Calculated properties

monoclinic C2 Cr2 Mn3 in C2/c by DFT-r2SCAN => modulus of rigidity (G) 92.4 GPa, E 229 GPa, Poisson's ratio 0.24, mass per unit volume 6.80 g cm⁻³, bulk modulus under hydrostatic loading 145 GPa, Ranganathan–Ostoja-Starzewski anisotropy index 1.5